DFT results

In$_2$Zr$_9$Sc (space group P4/mmm) by r2SCAN+rVV10 => density of states within about 0.4 eV of the Fermi level 1.035 states/eV per atom
CuPd$_5$Se$_8$ (space group I$\bar{4}$m2), neutral Pd vacancy defect (v$_{Pd}$) (4-fold site), 28-atom cell, from the pure elements by HSE (remark: doubtful: it includes the strain energy of another functional's geometry) => formation energy 0.68 eV